According to DFT (r2SCAN), silicon-site beryllium (Be_Si) in 4H-silicon carbide (4H polytype, charge 0, C1 symmetry, atom: the defect's Be, with 4 C as neighbours) (remark: the ground state's spin is unsure) has a highest local vibrational mode (LVM) frequency with only this atom allowed to move of 578 cm-1, an Einstein-oscillator wavenumber ν̃_E for one atom vibrating along its second-stiffest axis in an otherwise rigid lattice of 364 cm-1 and a ν̃_E (softest axis, all other atoms fixed) of 300 cm-1.
According to r2SCAN ΔSCF on r2SCAN+rVV10 geometries, a Cl atom (in Cl3Ti; bonded to Ti; accepting an H bond from O; one of 3 alike) of the adsorbed product of the step O-H* + TiCl4 → O-TiCl3* + HCl on GaAs(110), with one OH on each top Ga and one H on each top As (coverage 0.74 per nm²) (remark: its lab check passed, but had no case like this; the surface is metastable, as it has a lower form; the product may have lower forms) has a binding energy Eb of the chlorine 2p3/2 level with respect to the vacuum level of the surface without adsorbates (calibrated to one measured line) of 204.22 eV.
At the ωB97X-D3(BJ) level, the gas-phase ligand exchange BH(CH₃)₂ + BH₃ → BH₂CH₃ + BH₂CH₃ shows an interatomic distance R(B-H) of the newly created bond in the product of 1.20 angstrom, a Mayer bond order between the newly bonded B and H atoms in the product of 0.98, an interatomic distance R(B-C) of the newly created bond in the product of 1.56 angstrom, a Mayer bond order between the newly bonded B and C atoms in the product of 1.16 and a Hirshfeld partial charge on B in the reaction product of 0.18 e.
At the HSE06 on r2SCAN geometries level, an O atom (bonded to 3 Ga at 1.85 to 2.04 Å) in a-GaZnO (Ga:Zn = 5:1) (defect-free, quenched sample 7) (remark: such values missed their lab check; a learned potential made the glass) shows a ¹⁷O quadrupole coupling constant (C_Q) of 6.48 MHz.
According to r2SCAN molecular dynamics, one impact of a neutral 5 eV F atom on reconstructed a-SiO₂ surface with F (incident along the normal, on a line that passes 0.56 Å from F 1.4 Å below the top and 0.92 Å from Si 2.3 Å below the top, slab at 0 K) (remark: not checked against measurements; one trajectory, not a mean; a learned potential made the glass) has a relaxed depth d of the F that remains, measured down from the host's highest atom of 0.6 angstrom, a number of lost slab bonds between the atoms that remain, after relaxing of 0.00 and a bond formation count in the slab between the remaining atoms, after relaxing of 0.00.
According to optB88-vdW on rev-vdW-DF2 geometries, an ordered monolayer of the thiol C11H24OS (R-SH → RS* + H*, R = 11-hydroxyundecyl, H* on a surface anion) on bare AlN(10-10) (2.59 molecules per nm², 2 per cell) (remark: not checked against measurements) has an average reaction energy per adsorbate (uncoated surface and gas as reference, negative = favourable) of -4.32 eV.
According to harmonic transition-state theory on rev-vdW-DF2, the reaction Ti(CH3CH(CH3)O)4* → Ti(CH3CH(CH3)O)3(CH3C(CH3)O)* + H* on Si-terminated C54-TiSi2(111) precovered with 4.4 I per nm² (1.82 nm² cell) (remark: this method missed its lab check on clean surfaces' barriers; may be too fast, as any rise to the separated fragments isn't counted) has a log10 kf(200 °C) in s⁻¹ of -0.7, a log10 kf(300 °C) in s⁻¹ of 1.4, a log10 kf(400 °C) in s⁻¹ of 2.8 and a decadic logarithm of the reactive sticking coefficient at 300 °C in the absence of blocking by the layer of -10.5.
According to DD-RSH-CAM, Gd on Li's site in ferroelectric LiNbO3 (space group R3c) has a dNN(Gd–O) at q = +2 of 2.21 angstrom, a distance of the Gd atom from the lattice site, charge +2 of 0.40 angstrom, a dNN(Gd–O) at q = +1 of 2.20 angstrom and a distance of the Gd atom from the lattice site, charge +1 of 0.51 angstrom.
At the r2SCAN ΔSCF on r2SCAN+rVV10 geometries level, a C atom (in C2H5Al; bonded to 3 H and C) of the adsorbed product of the step O-H* + O-AlEt2* → (O)2AlEt* + C2H6 (earlier: AlEt3 monomer binds at O-H and loses Et as C2H6) on hydroxyl-covered hexagonal La₂O₃(0001) bearing 10.0 OH groups per square nanometer (coverage 0.83 per nm²) (remark: not checked against measurements; one of several forms of this termination; the surface is metastable, as it has a lower form; the product may have lower forms) shows an initial-state C 1s core-level binding-energy shift (reference: C bonded to 3 H and C in gaseous AlEt3) of -0.81 eV.
At the DFT (r2SCAN) level, an O atom (bonded to 3 In; 3.30 Å from the defect) at interstitial H (charge +1; as a hydroxyl; nearest metals In at 2.6 Å, In at 2.6 Å, In at 2.9 Å, In at 3.4 Å and In at 3.5 Å) in a-InZnO (In:Zn = 2:1) (remark: such values missed their lab check; a learned potential made the glass) shows a ¹⁷O quadrupole coupling constant (C_Q) of 4.20 MHz and a η (EFG) of 0.50.
According to DFT (r2SCAN), Be diffusion along the coincident-site Rh(111)/Al₂O₃(0001) heterointerface (Al-terminated α-Al₂O₃) (matched at 3:1 surface cells, rotated by 30°, Al2O3 strained by -2.2% and -2.2%) (remark: this method missed its lab check; an idealized interface; the cell's two interfaces act on each other across the thin layer) has a [-101] diffusion activation energy, migration plus any defect formation of 1.61 eV, a [1-21] diffusion activation energy, migration plus any defect formation of 1.61 eV, a change in diffusion activation energy from bulk to boundary (direction of lowest activation energy) of -1.39 eV and a ΔQ + E_seg for the direction of lowest activation energy, with ΔQ = Qgb − Q_bulk of -3.12 eV.
According to binary-encounter-Bethe (BEB) theory on G0W0 levels//ωB97X-D3(BJ), gaseous MoF4Cl (name: chlorotetrafluoromolybdenum) (remark: not checked against measurements) has an electron-impact TICS at 12 eV of 0.0639 Å², an electron-impact TICS at 15 eV of 0.435 Å², an electron-impact TICS at 20 eV of 2.43 Å², an electron-impact TICS at 30 eV of 6.12 Å², an electron-impact TICS at 50 eV of 9.82 Å² and an electron-impact TICS at 70 eV of 11.3 Å².